Simulation summary

| compound | symmetry | case | method | remark | result |
|---|---|---|---|---|---|
| isolated Co atom on a suspended pristine 1T-PtSe2 monolayer | - | - | r2SCAN+rVV10 | not checked against measurements | permeation barrier across the sheet, referenced to the landing site 0.80 eV; permeation barrier across the sheet, referenced to the lowest-energy site 1.02 eV |
| amorphous In-Ga-Zn oxide (In:Ga:Zn = 1:3:6) | - | H atom (of a hydroxyl; nearest O at 0.982 and 1.76 Å; its O has Zn at 1.92 Å (which has 4 O), Zn at 2.05 Å (3 O)) at interstitial H (charge -1; as a hydroxyl; nearest metals Zn at 2.5 Å, Zn at 2.5 Å, Zn at 2.6 Å, Zn at 2.8 Å and Zn at 3.0 Å) | LAK on r2SCAN geometries | such values missed their lab check, which had only other elements; a learned potential made the glass; it may ionize in a larger cell; metals trap two of the electrons, and in HSE06 such forms are almost never as stable as charge +1 | C_Q(²H) 0.236 MHz; quadrupolar asymmetry parameter ηQ 0.07 |
| Hf1 O4 Zr1 | Pc, monoclinic | nearest-neighbor Al_{Zr}–F_{O} pair, polar orthorhombic phase, Hf and Zr in alternate (001) planes, charge 0, on the O site with 2 Zr at 2.04 to 2.16 Å and 1 Hf at 2.13 Å, atom: Al with 5 O at 1.90 to 1.98 Å and 1 F at 1.98 Å, part of the defect | DFT-r2SCAN | - | net Bader charge on Al in the ground state 2.53 e |
| TiN(100) (clean surface) | - | reaction MoF6 → MoF5* + F* at a full inhibitor layer of aniline (bound by aniline → C6H6N* + ½ H2; 4.5 per nm²), supercell area of 1.78 nm² | r2SCAN+rVV10 | not checked against measurements | adsorbed-product state energy with respect to the isolated reactants -2.38 eV |
| clean (001) face of TiSi2 in the C54 structure | - | surface Si atom (bonded to 4 Ti and Si, and to In of the adsorbate; level with the adsorbate-free surface's top heavy atom; one of 2 alike) beside intact adsorbed InMe3, surface coverage 0.64 nm⁻² | r2SCAN+rVV10 | the thin slab distorts; the surface is metastable, as it has a lower form; at best metastable, as a reacted form is lower | shortest Si–Ti bond length 2.53 Å; distance from Si to its farthest bonded Ti neighbor 2.80 Å; silicon–silicon bond length 2.57 Å; bond length between surface Si and adsorbate In 2.84 Å |
| amorphous InGaZnO4 (cooled at 3 K/ps) | - | O atom (bonded to 2 In, 1 Ga and 1 Zn; to 2 In and 1 Ga without the defect; 2.05 Å from the defect) at an O vacancy (charge 0; the missing O was bonded to 2 In and 1 Zn; nearest metals In at 1.8 Å, In at 1.9 Å, Zn at 2.0 Å, Ga at 3.0 Å and Zn at 3.4 Å) | LAK on r2SCAN geometries | such values missed their lab check; a learned potential made the glass | ¹⁷O quadrupole coupling constant (C_Q) 2.70 MHz |
| pair of neutral Li and Cl atoms in vacuum | - | lowest state found, E(AB) − E(A) − E(B) | scalar-relativistic MP2 | not checked against measurements; less sure, as one determinant describes the pair poorly | energy relative to the separated atoms at R = 0.05 Å 10454.8 eV; energy relative to the separated atoms at R = 0.07 Å 6681.2 eV; energy relative to the separated atoms at R = 0.1 Å 3984.5 eV |
| boron at the coincidence-lattice interface of molybdenum (110) with the (0001) face of β-phase Si3N4 | - | interfacial solute density of one atom per 1.05 nm², 15:2 surface cells in coincidence at 19.5°, Si3N4 side strained by 3.6% and 1.5% | DFT-r2SCAN | not checked against measurements; an idealized interface, with no sites tried inside the Si3N4; the fracture surfaces are metastable; includes a transfer of charge that parted faces wouldn't have | energy to move a solute from an interstitial site in bulk Mo to the Si3N4 fracture surface (negative if bound) -3.27 eV |
| amorphous Ga2O3 | - | O atom (bonded to 3 Ga; 2.73 Å from the defect) at an O vacancy (charge +2; the missing O was bonded to 3 Ga; nearest metals Ga at 1.9 Å, Ga at 2.0 Å, Ga at 2.1 Å, Ga at 2.7 Å and Ga at 2.9 Å) | DFT-r2SCAN | not checked against measurements; a learned potential made the glass; without the cell's charged background, about 0.2 eV higher per unit of positive charge; with the core hole its sign may differ | initial-state contribution to the O 1s binding energy shift from the average over O atoms in the defect-free film 0.78 eV; initial-state chemical shift of the O 1s XPS binding energy from the same atom's defect-free value 0.03 eV |
| amorphous Ir45Ta55 with one Ta atom replaced by Ru | - | site average | PBEsol on r2SCAN geometries | not checked against measurements; a learned potential made the glass; only 2 sites gave a value; sites were chosen for an easy hop of the host's atom | E_bind to an adjacent Ta vacancy (> 0 for attraction) -0.85 eV; vacancy-mediated migration barrier into an adjacent Ta vacancy 0.74 eV |
| zinc blende AlN doped with 25% B on the cation sites | - | zero pressure, one Al36B12N48 SQS | HSE06 on r2SCAN+rVV10 geometries | not checked against measurements | energy relative to the wurtzite phase 70.9 meV per formula unit |
| HF adsorbed on bare TaC(100) | - | coverage 0.78 per nm², intact | r2SCAN+rVV10 | at best metastable, as a reacted form is lower in r2SCAN+rVV10 | net atoms-in-molecules (Bader) charge on the adsorbate -0.09 e; Φ(with adsorbate) − Φ(without adsorbate) 0.11 eV |
| O6 Pb2 Ti1 Zr1 | R3m, rhombohedral | As_{i} center | r2SCAN with HSE06 band edges | a lower state may be missing; a charge may not be stable; the host's gap is unsure | (3+/2+) CTL above the VBM 2.33 eV; (3+/2+) CTL below the CBM 1.54 eV; (2+/+) CTL above the VBM 2.49 eV; (2+/+) CTL below the CBM 1.39 eV |
| La/Ta co-doped tetragonal ZrO2 (P42/nmc) with 6.25% La and 6.25% Ta on the cation sites | - | in-plane cell vectors of the polar phase's (001) plane scaled by -2% biaxial strain, own orientation of lowest energy, one special quasi-random Zr28La2Ta2O64 cell | DFT-r2SCAN | the same calculation in r2SCAN+rVV10 missed its lab check | mean strain-clamped static permittivity, electronic plus ionic 51.5; out-of-plane static k value at fixed strain (4-fold axis perpendicular to the film plane) 21.9; smallest principal static relative permittivity, strain-clamped 21.5; second-largest principal static permittivity at constant strain 59.8; highest principal static relative permittivity at constant strain 73.2 |
| shorted FeCAP made of (111)-oriented Pca21 ZrO2 and Ru(0001) electrodes | - | 6 cation planes thick, hcp Ru strained to fit the film, abrupt single-domain model, polarization counted from cubic fluorite, polarized from bottom to top, with one O vacancy in the outermost layer at the top interface, one per 46 Å², neutral cell | PBEsol with a finer k-mesh on r2SCAN+rVV10 geometries | not checked against measurements | uncorrected E_form per vacancy with μ set by O2 at 0 K 3.75 eV |
| CF2 adsorbed on fluorinated rutile SnO2(110), with 4.7 terminal F and 4.7 bridging F per nm² | - | coverage 0.78 per nm², intact | r2SCAN+rVV10 | at best metastable, as a reacted form is lower in r2SCAN+rVV10; a bond of the surface opens | energy cost of deforming the surface to its adsorbed geometry 1.97 eV; energy cost of distorting the adsorbate from its free geometry to its adsorbed geometry 0.08 eV; adsorbate-slab interaction energy, excluding deformation energies -2.90 eV; Ec^nl contribution to E_ads -0.22 eV; change in zero-point vibrational energy on adsorption 0.12 eV; highest normal-mode wavenumber of the adsorbate in the harmonic approximation 1261 cm^-1 |